Simulation summary

Compound, Space group, Case, Theory, Result
Ti3MoSi3Ge, Pm, ε_biax = +1.5% in the (001) plane, GGA-PBE, "density of states within about 0.2 eV of the Fermi level 0.659 states/eV per atom; energy relative to the unstrained cell 5.037 meV/atom; mean in-plane stress, positive in tension 3.467 GPa"
TaW, Amm2, -, MACE-MPA-0 (machine-learned potential), volume 17.1 Å³/atom